DFT results

formula & system & functional & remark & segregation energy referenced to the identical defect in bulk WSi$_{2}$ (negative values favor segregation) [eV] \\
\hline
diffusion of the interstitial H along the coincidence interface of tetragonal WSi2(110) with Ta-terminated WC-type TaN(0001) & commensurate 4:9 interface supercell, rotated 0.2°, TaN strained 3.1%/2.3% & DFT (r2SCAN) & this method missed its lab check; an idealized interface & -1.43 \\
diffusion of the pair of substitutional Al and a vacancy on Si sites along the (114)[1-10] symmetric tilt grain boundary in C11b WSi2 & - & DFT (r2SCAN) & not checked against measurements & -2.00 \\